First-principles data

Calculations on the elementary step SiHCl₂* → SiCl₂* + H* on the Si-terminated (011) surface of PtSi (axes b < a < c) with harmonic transition-state theory on RPBE//rev-vdW-DF2 yield a log10 of the forward rate constant in s⁻¹ (200 °C) of 4.9, a log10 of the forward rate constant in s⁻¹ (300 °C) of 6.3, a log10 of the forward rate constant in s⁻¹ (400 °C) of 7.3 and a log10 of the backward rate constant in s⁻¹ (300 °C, per site at unit coverages) of 5.2.
Calculations on the magnesium–lanthanum neutral-atom pair in isolation (spin treatment: unrestricted, state: lowest found) with scalar-relativistic r²SCAN yield an expectation value of S² (2 Å apart) of 0.85, an expectation value of S² (2.2 Å apart) of 3.92, an expectation value of S² (2.4 Å apart) of 3.85, an expectation value of S² (2.6 Å apart) of 3.79 and an expectation value of S² (2.8 Å apart) of 3.76.
Calculations on osmium on the silicon site in α-quartz silica (charge +1, spin 1/2, about C2 symmetry, nucleus: Si with 4 O at 1.59 to 1.67 Å, 3.15 Å from the atom with the most spin, mean of 2 alike) with r²SCAN on HSE06 geometries (remark: the isotropic part lacks core polarization) yield an isotropic ²⁹Si hyperfine coupling a of -14.2 MHz and an axial ²⁹Si hyperfine coupling b (A∥ = a + 2b) of -1.61 MHz.
Calculations on the gas-phase dissociative ionization e⁻ + MoCl2(NMe2) → MoCl2 + NMe2⁺ + 2 e⁻ with PBE0-D3(BJ)//ωB97X-D3(BJ) (remark: not checked against measurements; a ground state's spin is unsure; the ion is taken intact, though it has a lower isomer) yield a thermochemical threshold energy at 0 K of 12.01 eV.
Calculations on the gas-phase dissociative ionization e⁻ + Mo(dmae)2 → Mo(dmae) + dmae⁺ (rearranged) + 2 e⁻ (dmae: 2-dimethylaminoethoxo) with ωB97M-V//ωB97X-D3(BJ) (remark: not checked against measurements; a ground state's spin is unsure) yield a thermochemical threshold energy at 0 K of 9.99 eV.
With LAK, we obtain for Ti₆Si₂B [P6̄2m] (crystal structure from r2SCAN) a mean Fermi velocity of 3.37 ×10⁵ m/s.
With RPBE on r²SCAN geometries, we obtain for aluminum impurity atoms dissolved in tantalum carbide (TaC) [Fm3̄m] (chemical potentials bounded by the elemental phases or spontaneous vacancy formation, competing compounds not considered) (remark: not checked against measurements) an equilibrium activation energy of diffusion as an interstitial, from its most stable site (Ta-rich) of 9.66 eV and an equilibrium activation energy of diffusion as an interstitial, from its most stable site (C-rich) of 10.08 eV.
Calculations on a free-standing 2.2 nm thick (111) film of Co [Fm-3m] (11 atomic layers) with r²SCAN on rescaled PBEsol geometries (remark: this method missed its lab check on elements' work functions) yield a work function of 5.10 eV.
With ωB97M-V//ωB97X-D3(BJ), we obtain for the negative-ion formation pathway Sb(NH₂) + e⁻ → NH₂⁻ + Sb in the gas phase (remark: not checked against measurements; a ground state's spin is unsure) a thermochemical threshold energy at 0 K of 1.72 eV.
With detailed balance with unit sticking on optB88-vdW//rev-vdW-DF2, we obtain for CH3C(CH3)C(CH3)CH3 adsorbed on Ru/Si-terminated CsCl-type RuSi(110) (remark: the same calculation in rev-vdW-DF2 missed its lab check on binding energies) a log10 of the desorption rate constant in s⁻¹ (200 °C) of 11.2, a log10 of the desorption rate constant in s⁻¹ (300 °C) of 12.5 and a log10 of the desorption rate constant in s⁻¹ (400 °C) of 13.4.
With transition-state theory on r²SCAN+rVV10, we obtain for the reaction O-H* + HfCl4 → O-HfCl3* + HCl on 4H-SiC(0001) with each outermost Si atom capped by a single OH (in-plane cell area 0.98 nm², pressure of the gas 10 Pa) (remark: not checked against measurements; on the hexagonally stacked one of this polytype's two terraces; with estimated vibrations) a Arrhenius activation energy of desorption of the gaseous product (250 °C) of 0.31 eV, a log10 of the prefactor of desorption of the gaseous product in s⁻¹ (250 °C) of 14.6 and a log10 of the rate constant of desorption of the gaseous product in s⁻¹ (250 °C) of 11.7.
Calculations on MoO2Cl2 adsorbed on a full inhibitor layer of aniline (bound by aniline + OH* → C6H6N* + H2O; 2.3 per nm²) on hydroxylated m-ZrO₂(1̄11) surface (4.5 bridging OH/nm²) (supercell area of 1.33 nm²) with HSE06-D3(BJ)//r²SCAN+rVV10 (remark: not checked against measurements) yield a molecular adsorption energy (negative if bound) of -2.31 eV.
Calculations on the reaction MoCl5 → MoCl4* + Cl* at a full inhibitor layer of CF3C2H4SH (bound by CF3C2H4SH + OH* → C3H4SF3* + H2O; 2.7 per nm²), less one molecule per cell, on amorphous Al2O3 with 7.2 OH per nm² (1.11 nm² cell, gas at 10 Pa) with transition-state theory on HSE06-D3(BJ)//r²SCAN+rVV10 (remark: not checked against measurements; a product has no bond to the surface, and might desorb; from a constrained structure, not a true saddle; one patch of a glass that a learned potential made; other bonds change too; the product can fall back, so it assumes a further step that takes 1 s; the slab has a lower form; with estimated vibrations) yield a log10 of the net rate per site in s⁻¹, ignoring competing reactions (250 °C) of -1.2, a log10 of the net rate per site in s⁻¹, ignoring competing reactions (400 °C) of 1.1 and a log10 of the net rate per site in s⁻¹, ignoring competing reactions (550 °C) of 0.4.
With r²SCAN with a full core hole, we obtain for an O atom (neighbours Ga at 1.85 Å (which has 4 O), Ga at 1.92 Å (5 O), Zn at 1.93 Å (4 O)) in InGaZnO₄ with an amorphous structure (undefected host, quenched structure no. 4, broadening width 1 eV, energies corrected to reproduce the experimental peak in ZnO) (remark: such values missed their lab check; a learned potential made the glass) an onset of the O K-edge absorption (where the cross-section reaches 0.25 Mb) of 532.66 eV, a centroid of the O K-edge absorption (over 528 to 548 eV) of 538.81 eV, a peak energy of the O K-edge absorption (1st of 2 peaks) of 535.1 eV and a peak energy of the O K-edge absorption (2nd of 2 peaks) of 541.2 eV.
Calculations on the gas-phase dissociative electron attachment e⁻ + SnH2Et → SnH2 + C2H5⁻ with B2GP-PLYP-D3(BJ)//ωB97X-D3(BJ) (remark: not checked against measurements) yield a thermochemical threshold energy at 0 K of 1.86 eV.
Calculations on the reaction O-H* + Ru(cymene)(chd) → O-Ru(cymene)(chd·H)* (Ru(cymene)(chd) = (1,3-cyclohexadiene)(p-cymene)ruthenium) on Cu2O(100) with 5.6 bridging OH per nm² (a model of copper's native oxide) (1.43 nm² cell) with HSE06-D3(BJ)//r²SCAN+rVV10 (remark: r2SCAN+rVV10 missed its lab check on barriers; a lower path may exist) yield a transition-state energy (relative to the separated reactants) of 0.25 eV.
With harmonic transition-state theory on optB88-vdW//rev-vdW-DF2, we obtain for the elementary step SiF₂I₂* → SiF₂I* + I* over the silicon-terminated (021) facet of C49-phase TiSi₂ (axis convention a < c < b) (remark: the same calculation in rev-vdW-DF2 missed its lab check on barriers) a log10 of the forward rate constant in s⁻¹ (200 °C) of 11.1, a log10 of the forward rate constant in s⁻¹ (300 °C) of 11.4, a log10 of the forward rate constant in s⁻¹ (400 °C) of 11.6 and a log10 of the reaction probability per collision from the gas (300 °C) of -1.3.
Calculations on the reaction Mo((CH3)3CN)2(N(CH3)2)2* → Mo(CH3C(CH2)(CH3)N)((CH3)3CN)(N(CH3)2)2* + H* on Mo(111) with RPBE//rev-vdW-DF2 (remark: this method puts whole depositions too far uphill) yield a reaction energy (each species adsorbed separately) of -0.26 eV.
Calculations on 4H-SiC:Sb (P63mc, 1.56% of C sites, [Sb] = 7.6×10²⁰ cm⁻³) (periodic array of neutral dopants, site beside 4 Si (hexagonal), at the undoped r2SCAN lattice, a competing form, moved to the site beside 4 Si (quasi-cubic), site symmetry 3m) with r2SCAN (remark: not checked against measurements) yield an energy relative to the preferred form with site symmetry 3m of 0.04 eV, a mean nearest-neighbor distance of Sb of 2.316 Å and a displacement of Sb from the lattice site of 0.04 Å.
With r2SCAN, we obtain for La on Zn's site in wurtzite ZnO [P63mc] (charge +1) an on-site force constant of La (softest direction) of 13.6 eV/Å², an on-site force constant of La (intermediate direction) of 15.9 eV/Å² and an on-site force constant of La (stiffest direction) of 15.9 eV/Å².
Calculations on Cu substituting for Si at the Σ5 (310)[001] symmetric tilt grain boundary in fluorite NiSi₂ (1 solute atom per 0.92 nm²) with RPBE (remark: not checked against measurements; the fracture surfaces are metastable; the cut leaves faces that lie above the crystal's plain ones) yield a Rice-Wang change in the work of separation per solute atom (negative if embrittling) (solute at its most stable site on either fracture surface) of -0.31 eV.
With rev-vdW-DF2, we obtain for the reaction CH3CH2CH2CH2* → CH3CH2CH2CH* + H* on Al/Sc-terminated Al3Sc(111) (remark: not checked against measurements) a reaction energy (each species adsorbed separately) of -0.32 eV.
Calculations on an In atom (bonded to 6 O; 2.43 Å from the defect) at an O vacancy (charge 0; the missing O was bonded to 1 In and 3 Ga; nearest metals Ga at 1.4 Å, Ga at 1.5 Å, Ga at 2.4 Å, In at 2.4 Å and Ga at 3.2 Å) in a-InGaZnO (In:Ga:Zn = 1:3:2) with LAK on r²SCAN geometries (remark: such values missed their lab check, which had only other elements; a learned potential made the glass) yield a quadrupole coupling C_Q of ¹¹⁵In of -185 MHz.
Calculations on SiH adsorbed on Si-terminated hexagonal MoSi2(10-11) with rev-vdW-DF2 yield a net Bader charge on the adsorbate of -0.02 e, a work function change on adsorption (one adsorbate per 1.07 nm²) of -0.12 eV and a highest harmonic wavenumber of the adsorbate of 2096 cm-1.
With LAK on r²SCAN geometries, we obtain for β-Ga₂O₃ (C2/m) with substitutional Hf_Ga at a concentration of 1.6×10²¹ cm⁻³ (4.17% of Ga sites) (r2SCAN cell dimensions of the dopant-free crystal, periodic neutral dopants on 6-coordinate sites with O ligands, local point group m, spin-orbit effects excluded) (remark: not checked against measurements) a shift of the valence band edge on doping (aligned at the host's cores) of -0.067 eV, a spectral weight kept by the valence band edge of 94 %, a share of the valence band edge on Hf of 0.0 %, a shift of the conduction band edge on doping (aligned at the host's cores) of 0.051 eV, a spectral weight kept by the conduction band edge of 98 % and a share of the conduction band edge on Hf of 1.1 %.
With RPBE, we obtain for the bcc Mo(110) / 7 atomic planes of Ta-terminated rock-salt TaN(111) / fcc Cu(111) junction (listed from the bottom up, matched at 10:9:12 surface cells, strained by up to 3.8%, each crystal's close-packed rows turned from the last one's by 0° then 29°) (remark: the same calculation in r2SCAN missed its lab check; an idealized interface; a lower structure may exist) a work of adhesion (between the lower Mo and the TaN) of 5.24 J/m² and a work of adhesion (between the TaN and the upper Cu) of 3.21 J/m².
Calculations on a stack of α-In2Se3 (fourfold side down), α-In2Se3 (fourfold side down) and α-In2Se3 (fourfold side up) (bottom to top) in AbBcA CaAbC BaCcB stacking (stacking sequence read from the bottom up, capital letters denote anions) with rev-vdW-DF2 with spin-orbit coupling (remark: not checked against measurements; rough, as the gap is nearly or fully closed) yield a mean electrostatic potential at layer 2's atoms minus layer 1's (from the bottom) of -762.4 mV and a mean electrostatic potential at layer 3's atoms minus layer 2's (from the bottom) of 60.2 mV.
Calculations on the gas-phase dissociative ionization e⁻ + Co(acac)3 → Co(acac)2 + acac⁺ (rearranged) + 2 e⁻ (acac: acetylacetonato) with ωB97M-V//ωB97X-D3(BJ) (remark: not checked against measurements) yield a thermochemical threshold energy at 0 K of 10.09 eV.
With transition-state theory on rev-vdW-DF2//r²SCAN+rVV10 (no better than guessing on published processes), we obtain for the initial uptake of (cyclopentadienyl)tris(dimethylamido)hafnium after the inhibitor pyrrole (100 Pa; a full layer wherever it stays) on clean Cu(111) vs. amorphous SiO₂ with 4.1 OH/nm² (p_precursor = 10 Pa) (remark: this method missed its lab check on sticking probabilities; first steps on ideal surfaces, not a film's selectivity; one patch of a glass that a learned potential made; the slab has a lower form; this approach missed its lab check on selectivity; uptake on Cu(111) is rough; uptake on SiO2 is rough) a log10 of the uptake rate on Cu(111) over that on SiO2 (150 °C) of -1.6, a log10 of the uptake rate on Cu(111) over that on SiO2 (250 °C) of -2.5 and a log10 of the uptake rate on Cu(111) over that on SiO2 (350 °C) of -3.1.
Calculations on gaseous SiMeF2⁺ (singlet, cation of: difluoro(methyl)silicon) with ωB97X-D3(BJ) yield a zero-point energy of 1.170 eV, a lowest harmonic wavenumber of 44 cm-1 and a highest harmonic wavenumber of 3174 cm-1.
With HSE06, we obtain for an added F atom (bonded to 1 Zn at 2.05 Å and 1 In at 2.19 Å with an angle of 107°; 1.1 Å into the amorphous InGaZnO4 from the interface) at an O vacancy with added 2 F (charge 0; 2.0 Å into the amorphous InGaZnO4 from the interface) in a stack of amorphous SiO2 on amorphous InGaZnO4 (model 2) (remark: one small model of the interface) an intrinsic-atomic-orbital (IAO) charge of F (ground state) of -0.60 e.
With RPBE-D3//r²SCAN+rVV10, we obtain for SiMe3(NMe2) adsorbed on a free monolayer of WS2 (coverage 0.72 per nm², intact) (remark: not checked against measurements) an adsorption energy (negative if bound) of -0.63 eV.